HSE06 ΔSCF on r2SCAN+rVV10 geometries gives an I atom (bonded to Hf) of intact adsorbed HfI4 on hydroxylated anatase TiO<sub>2</sub>(001) surface (4.7 terminal OH/nm²) (surface coverage 0.78 nm⁻²) (remark: its lab check passed, but had no case like this; the real surface's full reconstruction is left out) an I 3d5/2 core ionization energy (relative to the vacuum level of the surface with no adsorbate, calibrated using one experimental peak) of 624.55 eV.

PBEsol predicts that the band of the antisymmetric Hf-N stretch of NH2 bonded to Hf (mixed with the torsion of NH2 bonded to Al; wag of NH2 bonded to Al; one mode per cell) at the reacting site after the step N-H* + N-Hf(NH2)3* → (N)2Hf(NH2)2* + NH3 (earlier: HfCl4 binds at N-H and loses Cl as HCl, then NH3 replaces the grafted group's Cl with NH2, releasing HCl (three times)) on AlN(10-10) passivated with one NH<sub>2</sub> group on every outermost Al and one H atom on every outermost N (A<sub>cell</sub> = 0.9 nm²) (remark: not checked against measurements; the product may have lower forms; rough, from few k-points) has an IR intensity per cell summed over both in-plane directions of 25 km/mol.

HSE06-D3(BJ)//r2SCAN+rVV10 predicts that the etch step (*Si)2(*SiH)GeH → the surface without it + GeH2(g) (GeH2 leaving, with its neighbour's H) on Si<sub>0.5</sub>Ge<sub>0.5</sub>(100)-(2×1):H (one H per dimer atom) (at the Ge that starts bonded to H at 1.54, Si at 2.40, Si at 2.41 and Si at 2.44 Å, whose 2.41 Å bond breaks, whose 2.40 Å bond breaks, whose 2.44 Å bond breaks, 1.22 nm² cell) (remark: its k-points omit Γ, so the gap may be too wide; one random arrangement of the alloy) has a calculated initial thin-slab band gap including surface states of 2.07 eV, a HOMO level of the slab before the etch step (E<sub>vac</sub> = 0) of -5.26 eV and a vacuum-referenced lowest unoccupied eigenvalue of the slab prior to the step of -3.19 eV.

r2SCAN+rVV10 predicts that Pca2₁ ZrO<sub>2</sub> with 6.25% Sc on cation sites and 3.12% Cl on anion sites (σ = 0, single SQS configuration, Zr<sub>30</sub>Sc<sub>2</sub>O<sub>62</sub>Cl<sub>2</sub>) (remark: not checked against measurements) has a calculated band gap (counting any defect levels) of 4.27 eV.

PBEsol predicts that AlN (wurtzite), Si content 6.25% of cation sites, compensating cation vacancies 2.08% of cation sites ((0001) film with ε<sub>xx</sub> = ε<sub>yy</sub> = -2% in the film plane, one Al<sub>44</sub>Si<sub>3</sub>N<sub>48</sub> SQS supercell, all dipoles reversed together via the layered hexagonal structure) (remark: the same calculation in r2SCAN+rVV10 missed its lab check; real films switch at far lower fields) has a forward-switching intrinsic E<sub>c</sub>, from the steepest gradient of the energy–polarization path of 40.9 MV/cm and an E<sub>c</sub> (intrinsic, max. path slope, backward) of 41.2 MV/cm.

r2SCAN predicts that an O atom (bonded to 3 In; to 4 In without the defect; 2.70 Å from the defect) at an O vacancy holding one H (charge +1; as H on metal; the missing O was bonded to 3 In and 1 Ga; nearest metals In at 2.0 Å, In at 2.1 Å, Ga at 2.1 Å, In at 2.7 Å and Ga at 3.7 Å) in amorphous indium-gallium oxide (3:1 In:Ga) (remark: such values missed their lab check; a learned potential made the glass) has a ¹⁷O C_Q of 6.67 MHz and a η (EFG) of 0.54.

r2SCAN predicts that wurtzite Zn<sub>0.67</sub>Mg<sub>0.33</sub>O with 8.33% of the anions replaced by S (σ = 0, single SQS configuration, Zn<sub>32</sub>Mg<sub>16</sub>O<sub>44</sub>S<sub>4</sub>) (remark: not checked against measurements) has a thickness-extensional coupling factor squared, k_t² of 10.4 %.

r2SCAN+rVV10//rev-vdW-DF2 gives the reaction CCHCC* → CCHC* + C* on Si-terminated HfSi(210) (axes b < c < a) (remark: the same calculation in rev-vdW-DF2 missed its lab check) an activation barrier relative to the adsorbed reactant of 1.33 eV.

r2SCAN on r2SCAN+rVV10 geometries predicts that an N atom (in C2H6N; bonded to 2 C, and to 2 Pt of the surface) of the adsorbed product of the step Hf(NMe2)4 → Hf(NMe2)3* + NMe2* on bare (111)-oriented platinum surface (surface coverage 0.94 nm⁻²) (remark: the program warned about the relaxation's electronic state; the product may have lower forms) has a ground-state Bader charge of N of -0.95 e, a Bader charge of N with the core hole (hole charge included) of -1.07 e and a gain in QTAIM electron population of the adsorbate due to the core hole (exaggerates the charge transfer) of 0.83.

harmonic transition-state theory on rev-vdW-DF2 gives the reaction Ni(PF3)* → Ni* + PF3* on Al-terminated NiAl(100) (remark: this method missed its lab check on barriers; only an estimate, as no saddle converged) a log10 of the forward rate constant in s⁻¹ at 200 °C of 1.1, a log10 of the forward rate constant in s⁻¹ at 300 °C of 3.2, a log10 of the forward rate constant in s⁻¹ at 400 °C of 4.6 and a 300 °C reverse rate constant per site at unit coverages, log10(k/s⁻¹) of -2.3.

RPBE//rev-vdW-DF2 predicts that the reaction Rh(acac)(cod)* + O* → Rh(acac)* + cyclo[CH(O)CH2CH2CHCHCH2CH2CH]* on Rh(111) precovered with 7.6 O per nm² (1.57 nm² cell, acac: acetylacetonate, cod: 1,5-cyclooctadiene) (remark: the layer rearranges into a higher form than its reference, and a lower one may exist; the layer has a lower arrangement that the search missed; the barrier may be too high, as the path starts above the reactants' lowest state; the search may have missed a lower arrangement of the layer; the barrier may be too low, as DFT didn't follow the whole path; DFT didn't follow the whole path) has a transition-state energy relative to the separately adsorbed reactants of 4.76 eV.

r2SCAN on r2SCAN+rVV10 geometries gives the reaction Si-N + HCl → Si-Cl + H-N of one molecule with one Si-N bond in silicon-rich hydrogenated amorphous silicon nitride (SiN:H) with 13% H (modelled as Si52N56H16) (at one 1.75 Å bond picked as typical, with the attacked Si bonded to 1 H and 3 N, and the leaving N to 3 Si at angles of 108° and 133° to the bond) (remark: the same calculation in r2SCAN+rVV10 missed its lab check on reaction energies; the glass is a bond-switching model) an E(product) − E(empty glass) − E(free molecule) of 0.47 eV.

TASK on r2SCAN+rVV10 geometries gives γ-InSe (R3m) doped with Br on 2% of the Se sites (3.4×10²⁰ cm⁻³) (bulk layered crystal, neutral periodic doping, site neighboring 3 In on the upper (+z) half of its layer, lattice not relaxed after doping (undoped r2SCAN+rVV10), site symmetry 3m, without SOC) (remark: the same calculation in HSE06 missed its lab check; another form is close in energy, and other methods may prefer it) a shift of the absorption onset to higher energy on filling the rigid bands of the undoped host with as many electrons of 0.752 eV, an optical effective mass for the same electron doping modeled by a rigid Fermi-level shift in the undoped host of 0.362 m_e and a bare plasma frequency ω<sub>p</sub> of the pristine host under rigid-band n-type doping to the same carrier density of 1.14 eV.

PBE0-D3(BJ) on r2SCAN+rVV10 geometries predicts that one CH4 molecule in amorphous As2Se3 (remark: not checked against measurements; a learned potential made the glass) has an insertion energy at the most favorable site (from the gas phase, negative when bound, median across 5 cells) of -0.23 eV.

HSE06-D3(BJ)//r2SCAN+rVV10 gives the reaction Y* + 3 Hacnac(g) → Y vacancy holding 3 H + Y(acnac)3(g) (acnac = 4-iminopent-2-en-2-olate) at a top Y atom (originally bonded to 5 O) on clean bixbyite Y<sub>2</sub>O<sub>3</sub>(111) (A = 1.94 nm² per surface cell) (remark: r2SCAN+rVV10 missed its lab check on which materials etch) an overall reaction energy per removed atom of -0.51 eV.

r2SCAN molecular dynamics gives the recoil ejection of GeCl from the surface of initially bare Ge(100), with buckled dimers (p(2×2)), then modified (added HCl: 3.1 per nm²) (kick along the outward normal to the group GeCl as a whole, which has 3 Ge-Ge bonds to the surface and whose Ge lies 2.03 Å below the highest atom, 1.28 nm² cell at 0 K) (remark: this method missed its lab check on differences between elements' cohesive energies; a weaker kick sends it skimming sideways, and might free it in the end; the threshold for a recoil of one of its atoms alone could be quite different) a threshold recoil energy E<sub>th</sub> of 6.69 eV and a ratio of threshold recoil energy to frozen-atom removal energy of 1.31.

HSE06 gives a C-on-O substitution next to an Al-on-Zr substitution in HfO<sub>4</sub>Zr (Pc, monoclinic) (polar orthorhombic phase, Hf and Zr in alternate (001) planes, charge 0, spin 1/2, on the O site with 1 Hf and 2 Zr at a mean 2.11 Å, about C1 symmetry, nucleus: O with 1 C at 1.48 Å, 1 Zr at 2.11 Å and 2 Hf at 2.21 to 2.84 Å, 1.48 Å from the atom with the most spin) an a<sub>iso</sub>(¹⁷O) of -5.14 MHz, an anisotropic part b of the ¹⁷O hyperfine interaction (A∥ = a<sub>iso</sub> + 2b) of -10.6 MHz, a ¹⁷O C<sub>Q</sub> of -7.32 MHz, a quadrupole asymmetry parameter of 0.60, an integrated spin magnetization in the atom's Voronoi volume of 0.062 electrons and an integrated s spin density inside the atomic PAW sphere of 0.001 electrons.

optB88-vdW on rev-vdW-DF2 geometries gives an ordered monolayer of the sulfonic acid C6H6O3S (R-SO3H → RSO3* + ½ H2, R = phenyl) on bare (0001)-oriented ruthenium surface (packing density 3.17 molecules/nm², 1 per supercell) (remark: not checked against measurements) an energy of reaction per attached molecule starting from the unfunctionalised substrate and the gas (negative if downhill) of -2.14 eV.

r2SCAN on r2SCAN+rVV10 geometries predicts that a surface Zr atom (bonded to 6 O, and to Cl of the adsorbate; 1.7 Å below the adsorbate-free surface's top heavy atom; one of 2 alike) beside intact adsorbed Si2Cl6 on hydroxylated monoclinic ZrO2(-111), with 4.5 bridging OH per nm² (coverage 0.75 per nm²) (remark: partly dissociated, with a bond stretched by over 18%; a bond of the surface opens) has a ground-state Bader charge of Zr of 2.62 e and a Bader charge of Zr with the core hole (hole charge included) of 2.66 e.

rev-vdW-DF2//r2SCAN+rVV10 gives the reaction 1/2 H2(g) → H(surface) on initially unpassivated cubic TaN(100) with hydrogen adsorbed to an areal density of 5.2 atoms/nm² (A = 0.77 nm² per surface cell) (remark: not checked against measurements; r2SCAN+rVV10's magnetism here may be an artefact; the slab may be too thin; the starting surface has a lower form) an average reaction energy from zero to this coverage of -0.28 eV and an interval-averaged reaction energy (coverage from 2.6/nm² to the current coverage) of -0.25 eV.

rev-vdW-DF2 predicts that IrF<sub>6</sub>* → IrF<sub>5</sub>* + F* on Ir(211) precovered with 7.3 CO/nm² (lateral cell area: 1.09 nm²) (remark: this method missed its lab check on clean surfaces' barriers; the layer has a lower arrangement that the search missed; the barrier may be too high, as the path starts above the reactants' lowest state; the layer rearranges into a higher form than its reference, and a lower one may exist; it binds differently on the clean surface) has a transition-state energy relative to that on the clean surface, both referenced to the gas phase of 1.04 eV.

PBE0-D3(BJ)/SMD//B3LYP-D4 gives Ge-Ge bond cleavage in Ge(OH)<sub>2</sub>F-GeH<sub>3</sub> (a cluster model of germanium) by OH⁻ in aqueous solution (microsolvated by 3 extra waters, 1 mol/L etchant, associative route) (remark: this method missed its lab check) a complexation free energy at 25 °C (reactant complex minus separated reactants) of -4.0 kJ/mol, a relative Gibbs free energy of TS1 (Ge-O bond forming and 2 H transfers, 25 °C, separated reactants set to zero) of 19.9 kJ/mol, a G(first intermediate, adduct) − G(separated reactants) at 25 °C of -11.6 kJ/mol, a ΔG<sub>TS2</sub> (Ge-Ge breaking, T = 25 °C, relative to the free reactants) of 72.8 kJ/mol, a Gibbs free energy of the second intermediate (bond cleaved, new group on the central atom) relative to the separated reactants at 25 °C of 64.5 kJ/mol and a Gibbs energy of the third activated complex (Ge-O bond forming) minus the summed Gibbs energies of the individual reactants at 25 °C of 71.3 kJ/mol.

HSE06-D3(BJ)//r2SCAN+rVV10 predicts that the reaction B(CH3)3(g) → B(CH3)2* + CH3* (dissociative adsorption) at neighbouring atoms of two dimers in one row (bare Si and bare Si) on otherwise H-covered Si(001)-2×1 (2.36 nm² cell) (remark: r2SCAN+rVV10 missed its lab check on barriers) has an activation barrier relative to the adsorbed state of 0.16 eV, a transition-state energy relative to the separated reactants of -0.41 eV, an activation energy of the reverse reaction of 1.99 eV and an energetic span of the reaction path (largest rise from any state to a later one) of 0.16 eV.

HSE06 predicts that Zn on Al's site next to a vacancy of Al in θ-Al2O3 (C2/m) (in the lowest form on its migration path) (remark: the pair may not be bound; a rival form or path lies close; not checked against measurements) has a defect relaxation volume in charge state -4 at E<sub>F</sub> = E<sub>VBM</sub> of 6.4 Å³ and a trace of the relaxation volume tensor for q = -4, E<sub>F</sub> at the CBM of -22.7 Å³.

ωB97X-D3(BJ) predicts that the gas-phase oxidative addition Rh(EtCp) + SiHCl3 → RhH(SiCl3)(EtCp) (remark: an atom bridges the metal and another atom in the product) has a Δ<sub>r</sub>S(298 K, 1 bar) of -194.6 J/(mol K) and a ZPE contribution to the enthalpy of reaction of 4.9 kJ/mol.

binary-encounter-Bethe (BEB) theory on Hartree-Fock orbitals with an ωB97M-V threshold gives gaseous SiFI (name: fluoroiodosilylene) (remark: this method missed its lab check) a maximum of the total ionization cross section σ<sub>ion</sub>(E) for electron collisions of 9.08 Å².

DD-PBE0 gives Cl_O in amorphous In-Ga-Zn-O (In:Ga:Zn = 4:2:3) (oxygen position formerly bound to one zinc (2.08 Å) and three indium atoms (2.11, 2.18, 2.21 Å)) (remark: a learned potential made the glass; not checked against measurements; one site in one model) a Fermi level, counted upwards from the conduction band minimum, at which the ion takes two electrons and parts into a neutral O vacancy and a distant ion (charge +1) of 0.17 eV.

r2SCAN+rVV10 predicts that the etch step *ReCl2 + *Cl → ReCl3(g) (the Re is an adatom, and takes Cl from the terrace) on Re(0001) whose terrace holds 3.8 Cl atoms per nm² (A = 1.05 nm² per surface cell) (remark: not checked against measurements; the open-shell product is less sure) has a reaction energy to the separated products of 6.26 eV and a product desorption energy of 5.39 eV.

DD-PBE0 on HSE06 geometries predicts that a Ge-on-Ga substitution next to a Cd-on-Ga substitution in wurtzite GaN (P6<sub>3</sub>mc, hexagonal) (charge +1, spin 1/2, about C1 symmetry, nucleus: Ga with 4 N at 1.93 to 1.95 Å, 1.95 Å from the atom with the most spin, the higher in isotropic coupling's size of 2 such) (remark: the isotropic part lacks core polarization) has a ⁶⁹Ga isotropic hyperfine coupling of -79.0 MHz and an anisotropic part (A∥ − a<sub>iso</sub>)/2 of the ⁶⁹Ga hyperfine interaction of 1.55 MHz.

r2SCAN predicts that a Zr-on-Si substitution next to a Mg-on-Si substitution in alpha-quartz O<sub>2</sub>Si (in the q = -2 charge state) has an atoms-in-molecules (AIM) charge of one silicon atom 4.8 Å from the defect's center of 3.22 e and an atoms-in-molecules (AIM) charge of one oxygen atom 4.9 Å from the defect's center of -1.62 e.

r2SCAN gives an O atom (bonded to 4 Ga; 2.85 Å from the defect) at an O vacancy holding one H (charge -1; as H on metal; the missing O was bonded to 1 In and 2 Ga; nearest metals Ga at 1.6 Å, In at 1.7 Å, Ga at 2.1 Å, Ga at 3.2 Å and Ga at 3.8 Å) in amorphous indium-gallium oxide (1:2 In:Ga) (remark: not checked against measurements; a learned potential made the glass; metals trap two of the electrons, and in HSE06 such forms are almost never as stable as charge +1; without the cell's charged background, about 0.2 eV higher per unit of positive charge; with the core hole its sign may differ) an O 1s binding energy shift in the initial-state approximation, relative to the O mean in the pristine film of 0.67 eV and an O 1s binding energy shift in the initial-state approximation, relative to the same atom without the defect of -0.26 eV.

harmonic transition-state theory on RPBE//rev-vdW-DF2 gives the reaction Cu(dmap)2* → Cu(CH<sub>3</sub>N(CH<sub>3</sub>)CH<sub>2</sub>C(CH<sub>3</sub>)O)(dmap)* + H* on Al-terminated θ-CuAl<sub>2</sub>(001) precovered with 2.7 CH<sub>3</sub>CH(CH<sub>2</sub>)CH<sub>3</sub> per nm² (1.83 nm² cell, dmap: 1-dimethylamino-2-propoxide) (remark: the surface itself rearranges; the layer rearranges into a higher form than its reference, and a lower one may exist; the search may have missed a lower arrangement of the layer; may be too fast, as any rise to the separated fragments isn't counted) a log10 of the forward rate constant in s⁻¹ at 200 °C of 0.7, a log10 of the forward rate constant in s⁻¹ at 300 °C of 2.9 and a log10 of the forward rate constant in s⁻¹ at 400 °C of 4.5.